Al8Ge in I4/mmm; r2SCAN meta-GGA; width of the hyperbolic frequency range: 0.00 eV; average interband ε₂ between 800 and 2500 nm: 79
CaYAuZn in P4mm; r2SCAN meta-GGA; width of the hyperbolic frequency range: 0.00 eV; average interband ε₂ between 800 and 2500 nm: 39
La6MgIn5 in Cmmm; r2SCAN meta-GGA; width of the hyperbolic frequency range: 0.00 eV; average interband ε₂ between 800 and 2500 nm: 36
La6Zn5Bi in Cmmm; r2SCAN meta-GGA; width of the hyperbolic frequency range: 0.00 eV; average interband ε₂ between 800 and 2500 nm: 39
LaNiCuGa in R3m; r2SCAN meta-GGA; width of the hyperbolic frequency range: 0.00 eV; average interband ε₂ between 800 and 2500 nm: 34
MgAg6Zn8 in R-3; r2SCAN meta-GGA; width of the hyperbolic frequency range: 0.00 eV; average interband ε₂ between 800 and 2500 nm: 61
CaLaNi2Sb2 in P63/mmc; r2SCAN meta-GGA; width of the hyperbolic frequency range: 0.07 eV; average interband ε₂ between 800 and 2500 nm: 20
KYCuS3 in P21/m; r2SCAN+rVV10; width of the hyperbolic frequency range: 0.16 eV; average interband ε₂ between 800 and 2500 nm: 2.6